Computed values

With r²SCAN, we obtain for a Zn atom (bonded to 4 O; 2.76 Å from the defect) at an O vacancy (charge +2; the missing O was bonded to 1 In, 1 Ga and 1 Zn; nearest metals In at 2.2 Å, Ga at 2.4 Å, Zn at 2.7 Å, Zn at 2.8 Å and In at 3.2 Å) in amorphous InGaZnO4 (remark: not checked against measurements; a learned potential made the glass; without the cell's charged background, about 0.2 eV higher per unit of positive charge; with the core hole its sign may differ) an initial-state chemical shift of the Zn 1s binding energy from its mean in the defect-free film of 0.60 eV and an initial-state contribution to the Zn 1s binding energy shift, referenced to the same atom with no defect present of 0.48 eV.